First-principles data

In2SeS (Pm), As-for-S substitution (As_{S}) (site 2 of 2), 1-in-8 replacement / PBE+D3(BJ) / calculated widest gap near the Fermi level 0.204 eV / calculated gap between filled and empty levels 0.000 eV
chlorargyrite (AgCl), S-for-Cl substitution (S_{Cl}), doped with 25% sulfur / GFN1-xTB (tight binding) / calculated widest gap near the Fermi level 1.050 eV / calculated gap between filled and empty levels 0.000 eV; vs observed: undoped AgCl (Fm-3m): band gap 3.25 eV (0 K, indirect)
SnP2O6 (R3), Si-for-P substitution (Si_{P}) (site 1 of 2), doped with 25% silicon / PBEsol+D3(BJ) / calculated widest gap near the Fermi level 1.153 eV / calculated gap between filled and empty levels 0.125 eV
Sn2CdMgO6 (R3), Bi-for-Sn substitution (Bi_{Sn}) (site 1 of 2), 1-in-8 replacement / HSEsol / calculated widest gap near the Fermi level 1.397 eV / calculated gap between filled and empty levels 0.607 eV / net spin moment of the cell 1 μB / largest spin moment on one atom 0.151 μB
PtSe2, neutral missing Se atom (v_{Se}) in a sheet, 36-atom supercell / revPBE / calculated widest gap near the Fermi level 0.701 eV / calculated gap between filled and empty levels 0.701 eV
Cd4SSe3 (Cm), As-for-Se substitution (As_{Se}) (site 1 of 3), 1-in-12 replacement / vdW-DF-cx (remark: doubtful: the moment doesn't fit the electron count, so bands are partly filled on this k-mesh) / calculated widest gap near the Fermi level 0.513 eV / calculated gap between filled and empty levels 0.000 eV
Pb3ZrTi2O9 (Pmm2), Cl substituting for O (site 3 of 6), 1 in 18 / HSE06 (remark: doubtful) / calculated widest gap near the Fermi level 3.232 eV / net spin moment of the cell 0.000 μB / largest spin moment on one atom 0.000 μB
GaInB2N4 (I-4) / rSCAN / calculated widest gap near the Fermi level 3.192 eV / calculated gap between filled and empty levels 3.192 eV
TiZrSr2O6 (I4/m), Nb-for-Zr substitution (Nb_{Zr}), 1-in-4 replacement / PBEsol / calculated widest gap near the Fermi level 2.579 eV / calculated gap between filled and empty levels 0.000 eV
Si7Ge (P-43m), neutral Ge-on-Si antisite (next to 1 Ge and 3 Si), 32-atom cell / HSE06 / calculated widest gap near the Fermi level 0.989 eV / calculated gap between filled and empty levels 0.989 eV
KCsO (F-43m), neutral missing K atom (v_{K}), 48-atom supercell / HSE06 / calculated widest gap near the Fermi level 2.783 eV / calculated gap between filled and empty levels 0.264 eV / net spin moment of the cell 1 μB / largest spin moment on one atom 0.074 μB
Al15MgP16 (I-43m) / SCAN / calculated widest gap near the Fermi level 1.906 eV / calculated gap between filled and empty levels 0.000 eV
antifluorite Mg2Ge, Sn-for-Ge substitution (Sn_{Ge}), 1-in-8 replacement / HSE06 / calculated widest gap near the Fermi level 0.369 eV / calculated gap between filled and empty levels 0.369 eV; vs observed: undoped Mg2Ge (CaF2 type, Fm-3m): band gap 0.57 eV (indirect, optical)
TiZr2HfO8 (I-4), neutral missing Hf atom (v_{Hf}), 48-atom supercell / r2SCANh / calculated widest gap near the Fermi level 2.248 eV / calculated gap between filled and empty levels 2.034 eV / net spin moment of the cell 4 μB / largest spin moment on one atom 0.780 μB
Mo4Se4TeS3 (Cm), Sb substituting for Se (site 1 of 4), 1 in 8 / HSE06 / calculated widest gap near the Fermi level 0.705 eV / calculated gap between filled and empty levels 0.000 eV
LiTaO3 (Cmcm) / r2SCAN / calculated widest gap near the Fermi level 4.217 eV / calculated gap between filled and empty levels 4.217 eV; vs observed: LiTaO3 (R3c): band gap 4.7 eV